Formula  System  Theory  Remark  Reaction energy of the ligand's uptake [eV]
fluorinated α-phase Al$_2$O$_3$(0001) with 10.2 F per square nanometre  reaction Al* + F* + HCOOH(g) → Al(HCOO)* + HF(g) at a top Al atom (originally bonded to 3 F and 3 O), reconstructed surface, 1.37 nm² cell  rev-vdW-DF2//r2SCAN+rVV10  not checked against measurements; the starting site has a lower form; the surface has many rebuilt forms, and lower ones may exist  -0.75
5-fold site of α-AlF$_3$(01-12)  reaction Al* + F* + H2(g) → AlH* + HF(g) at a top Al atom (originally bonded to 5 F), cell area 1.92 nm²  r2SCAN+rVV10  not checked against measurements; a state may be metastable  2.39
chlorinated monoclinic HfO$_2$(-111) surface at a Cl coverage of 9.2 nm⁻²  reaction Hf* + Cl* + Hhfac(g) → Hf(hfac)* + HCl(g) at a top Hf atom (originally bonded to 4 O and 3 Cl), cell area 1.31 nm²  RPBE//r2SCAN+rVV10  not checked against measurements; includes the strain of a crowded layer; may include a rearrangement of the surface  -1.63